| Formula | System | Theory | Remark | Oxygen-17 isotropic hyperfine coupling (HFC) [MHz] | ¹⁷O hyperfine coupling Axx (smallest-magnitude principal value) [MHz] | Intermediate-magnitude ¹⁷O A-tensor principal component [MHz] | Largest-magnitude ¹⁷O A-tensor principal component [MHz] |
|---|---|---|---|---|---|---|---|
| InGaZnO₄ (amorphous) | O atom (neighbours Ga at 1.87 Å (which has 3 O), In at 2.10 Å (5 O), Zn at 2.10 Å (5 O), Ga at 2.11 Å (5 O); 3.08 Å from the defect) at an O vacancy (charge +1; the missing O was bonded to 2 Ga and 1 Zn; nearest metals Ga at 1.7 Å, Zn at 1.9 Å, In at 2.8 Å, Ga at 2.8 Å and In at 3.4 Å) | LAK on r²SCAN geometries | not checked against measurements; a learned potential made the glass; this form is never the stable one in HSE06 | -39.1 | -27.8 | -28.0 | -61.4 |